Within GGA-PBEsol, tetragonal B2 N1 P1 [P-4m2] ([001] axis strained uniaxially by +4.5%) is found to have a polycrystalline transverse sound velocity of 8.057 km/s and a θD^el of 1271 K.